r2SCAN+rVV10 predicts that rhombohedral GaSn₂Bi [R3m, no. 160] has a calculated bandgap of 0.00 eV.
r2SCAN gives orthorhombic Mg₃CdS₄ [Pmn2₁, no. 31] (temperature: 300, grain: 20) a c-axis κ_lat at 300 K from first-principles Boltzmann transport (r²SCAN) of 9.44 W/(m K).
As measured, BiIrS (P213) has a density of 12.41 g/cm³ (pyrite type, 298 K, ordered, X-ray density). r2SCAN gives cubic BiIrS [P2₁3, no. 198] a calculated density of 12.16 g/cc, an energy relative to the most stable decomposition products of -31 meV atom⁻¹ and a crystal binding energy relative to isolated atoms of 4.46 eV per atom.
HSE06 predicts that NaDyO2 [I41/amd] (remark: 4f levels left out) has a calculated bandgap of 5.74 eV.